According to r2SCAN, monoclinic AlRuO₄ (001) in P2₁/c (terminated by 2 O, with AlRu beneath) has a surface energy per unit area of 1.6 J/m^2.

According to r2SCAN with HSE06 band edges, a Pr(Ba) center in monoclinic BaSi₇N₁₀ in Pc (at the defect's most favorable μ limit) has an E_f(q = +1, EF = E_VBM) of -1.70 eV, an E_f(q = 0, EF = E_VBM) of 2.22 eV, an E_f(q = -1, EF = E_VBM) of 6.76 eV, an E_f(q = -2, EF = E_VBM) of 11.41 eV and an E_f(q = -3, EF = E_VBM) of 16.22 eV.

At the HSE06 level, an Oᵢ center in grossite CaAl₄O₇ (remark: further charges may be stable) shows a charge-state transition level (−/0) referenced to the VBM of 2.68 eV, a charge-state transition level (−/0) under the CBM of 3.14 eV, a charge-state transition level (2−/−) referenced to the VBM of 2.83 eV and a charge-state transition level (2−/−) under the CBM of 3.00 eV.

According to HSE06, monoclinic LaY₃O₆ (001) in C2 (YO₂-terminated, with YO beneath, from the bulk band edges) has a valence band maximum below the vacuum level of 5.6 eV.

At the r2SCAN level, gallium hopping between interstitial positions in zircon-type ZrSiO₄ (1+ charge state) shows a migration barrier Em in the [0 0 1] direction of 0.13 eV and an upper limit of the migration energy for three-dimensional diffusion of 2.00 eV.

At the r2SCAN level, hexagonal SrPd₂Cu₃ (101̄1) in P6/mmm (terminated by half a plane of Pd, with Cu beneath) shows a work function φ of 4.2 eV.

According to PBE0, interstitial O next to interstitial O in HfZrO4 in Pc (an ordered alloy) has a charge-state transition level (0/2+) referenced to the VBM of 1.47 eV.

At the r2SCAN+rVV10 with HSE06 band edges level, a Hᵢ center in cubic MgHg₃Se₄ in P4̄3m shows a charge-state transition level (0/+) referenced to the VBM of 0.76 eV and a charge-state transition level (0/+) under the CBM of 0.00 eV.

According to r2SCAN+rVV10 with HSE06 band edges, a Hᵢ center in rhombohedral WS₂ has a charge-state transition level (0/+) referenced to the VBM of 1.11 eV, a charge-state transition level (0/+) under the CBM of 0.50 eV, a charge-state transition level (−/0) referenced to the VBM of 1.29 eV and a charge-state transition level (−/0) under the CBM of 0.32 eV.

According to HSE06, boron hopping between interstitial positions in bixbyite Sc₂O₃ (3+ charge state) (remark: this method missed its lab check) has an activation energy for 3D migration of 2.25 eV.

At the r2SCAN level, the F(O)-Al(Ge) associate in alpha-quartz GeO₂ in P3₁21 shows a minimum computed energy of the pair at 3.39 Å relative to the pair at its shortest separation (total charge 0) of 0.72 eV, a minimum computed energy of the pair at 3.42 Å relative to the pair at its shortest separation (total charge 0) of 0.93 eV, a minimum computed energy of the pair at 3.63 Å relative to the pair at its shortest separation (total charge 0) of 0.78 eV and a minimum computed energy of the pair at 4.08 Å relative to the pair at its shortest separation (total charge 0) of 0.77 eV.

At the r2SCAN with HSE06 band edges level, N vacancy in Li8N2Se in I41md shows a charge-state transition level (2+/3+) referenced to the VBM of 0.59 eV, a charge-state transition level (2+/3+) under the CBM of 2.41 eV, a charge-state transition level (+/2+) referenced to the VBM of 1.25 eV, a charge-state transition level (+/2+) under the CBM of 1.76 eV, a charge-state transition level (0/+) referenced to the VBM of 2.94 eV and a charge-state transition level (0/+) under the CBM of 0.06 eV.

According to r2SCAN with HSE06 band edges, a Ta(U) center in tetragonal Li₄UO₅ in I4/m has a charge-state transition level (−/0) referenced to the VBM of 1.17 eV and a charge-state transition level (−/0) under the CBM of 2.86 eV.

At the r2SCAN level, Si on C's site next to interstitial O in 4H-SiC in P63mc shows a metastable charge-state transition level (2+/3+) referenced to the VBM of -0.16 eV, a metastable charge-state transition level (+/2+) referenced to the VBM of 1.13 eV, a metastable charge-state transition level (0/+) referenced to the VBM of 0.76 eV and a metastable charge-state transition level (2−/−) referenced to the VBM of 2.00 eV.

According to r2SCAN, tetragonal BaAgSF (100) in P4/nmm (BaAgSF-terminated, with BaAgSF beneath) has an outward shift δz of outer Ba atoms with respect to mid-slab of -0.15 Å, an outward shift δz of outer F atoms with respect to mid-slab of 0.13 Å, an outward shift δz of outer S atoms with respect to mid-slab of 0.01 Å and an outward shift δz of outer Ag atoms with respect to mid-slab of -0.36 Å.

At the r2SCAN level, tetragonal HfTiN₂ in I4₁/amd shows an atomic volume of 11 Å³/atom.

At the r2SCAN with HSE06 band edges level, a V(Te) center in tetragonal Zn₅TeSe₄ in I4̄m2 shows a charge-state transition level (0/2+) referenced to the VBM of 0.99 eV and a charge-state transition level (0/2+) under the CBM of 1.08 eV.

According to r2SCAN, sulvanite-type Cu₃NbS₄ (110) (terminated by half a plane of Cu₂S₂, with CuNbS₂ beneath, from the bulk band edges) has an electron affinity χ of 3.2 eV.

At the r2SCAN with HSE06 band edges level, a Scᵢ center in 3R-AgScO₂ shows a charge-state transition level (−/0) referenced to the VBM of 2.87 eV, a charge-state transition level (−/0) under the CBM of 0.64 eV, a charge-state transition level (2−/−) referenced to the VBM of 3.26 eV, a charge-state transition level (2−/−) under the CBM of 0.25 eV, a charge-state transition level (3−/2−) referenced to the VBM of 3.26 eV and a charge-state transition level (3−/2−) under the CBM of 0.25 eV.

According to r2SCAN, a statistically disordered mixed crystal of Si₁₋ₓGeₓ (x = 0.373) in Fd3̄m has an E_form of 0.0 eV per atom.

At the r2SCAN level, the (001) surface of K2HgO2 in I4/mmm (ending in K over O) shows an outward shift δz of outer K atoms with respect to mid-slab of -0.01 Å.

At the r2SCAN with HSE06 band edges level, a Hf(Mg) center in monoclinic Mg₂HfO₄ in C2/m (remark: further charges may be stable) shows a no. of unpaired e⁻ (charge +2) of 0.00, a no. of unpaired e⁻ (charge +1) of 1 and a no. of unpaired e⁻ (charge 0) of 0.00.

At the r2SCAN with HSE06 band edges level, a F(Se) center in chalcopyrite AgAlSe₂ (at the defect's most favorable μ limit) shows a formation energy (EF = Eg/2) of 1.68 eV.

At the r2SCAN level, orthorhombic NbW₅ (110) in Cmmm (terminated by half a plane of Nb, with W beneath) shows a work function φ of 3.9 eV.